{"formula": "AlCoMnTa", "sg": "#216", "case": "+1.6% (110) biaxial strain", "xc": "HSE03", "theoretical smallest direct gap [eV]": 1.080}
{"formula": "C₇H₅Br₂NO₂", "sg": "#2", "case": "-3% strain applied along the [001] axis", "xc": "r2SCAN+D3(BJ)", "longest distance from H to its first shell of neighbours [Å]": 1.088}